Crystal, Symmetry, System, Theory, Remark, Result, experiment
bismuth tellurium iodide, P3m1, -, GLLB-SC, -, calculated minimum direct energy gap 2.142 eV, BiTeI (P-3m1): band gap = 0.38 eV
TiNbN₂, I4₁/amd, "(001) facet, 8.6 Å slab", PBEsol, -, average nearest-neighbour interatomic distance 2.107 Å; geometric slab thickness excluding atomic radii 6.781 Å; shortest nearest-neighbor distance 2.032 Å, -
Rb₄ClF₃, Pm-3m, -, PBEsol, -, electron effective mass 0.47 m0, -
InGaAlN₃, P3m1, -, WC, doubtful: it includes the strain energy of another functional's geometry, E_form -0.62 eV atom⁻¹, -
SnSSe, Cm, "two-dimensional structure, layer number N = 1", PET-MAD-S 1.6+D3(BJ) (machine-learned potential), -, energy of cleavage 0.29 J/m^2, -
orthorhombic cobalt monophosphide, -, "(001) facet, 10.9 Å slab", PBEsol, -, DOS within ~0.2 eV of E_F 0.406 states/eV per atom, -
Bi₂AlGaO₆, R3, -, SevenNet-l3i5+D3(BJ) (machine-learned potential), -, aggregate shear-wave velocity V_S 2.788 km/s; Θ_D (elastic) 409.3 K, -
In2Bi, P-6m2, "(11-20) surface, 8.1 Å film", PBEsol, -, DOS within ~0.2 eV of E_F 0.527 states/eV per atom, -